Computed values

| formula | symmetry | system | functional | remark | Arrhenius activation energy at 300 °C of the net-transport (not tracer) diffusivity of Mo (along c) [eV] | log10 of the net-transport (not tracer) diffusivity of Mo in cm²/s at 100 °C (along c) | log10 of the net-transport (not tracer) diffusivity of Mo in cm²/s at 300 °C (along c) | log10 of the net-transport (not tracer) diffusivity of Mo in cm²/s at 400 °C (along c) |
|---|---|---|---|---|---|---|---|---|
| Al8Mo3 | C2/m | 0.2 at.% excess Mo, cell with β = 101° | PBEsol + transition-state theory with r2SCAN vibrations | the same calculation in r2SCAN missed its lab check on diffusion in compounds; a lower path may exist | 2.84 | -43.0 | -29.6 | -25.9 |